Calculated properties

Σ = 9 (221) grain boundary in Cu with solute S in interstitial void 3 by DFT-r2SCAN → excess volume ΔV/A 1.01 Å, grain boundary specific resistivity 0.7776 fΩ m²